Ti8CoPd3 (P4/mmm) was studied in r2SCAN meta-GGA, where its computed band gap equals 0.00 eV.

Within HSE06 hybrid DFT, Na2ZnTi3O8 (R3m) is found to have a computed band gap of 4.25 eV.

Within HSE06 hybrid DFT, Li2ReCl6 (Pnnm) is found to have a computed band gap of 3.02 eV.

La3InS6 (Cmc21) was studied in HSE06 hybrid DFT, where its computed band gap equals 3.26 eV.

Pa2PuO7 (R-3m) was studied in HSE06 hybrid DFT, where its computed band gap equals 2.91 eV.

Within HSE06 hybrid DFT, NaCeNiSe3 (P21/m) is found to have a computed band gap of 0.24 eV.

Within HSE06 hybrid DFT, K5NaO3 (C2/m) is found to have a computed band gap of 1.95 eV.

Within r2SCAN meta-GGA, Cs2Mo15S19 (R-3c) is found to have a computed band gap of 0.00 eV.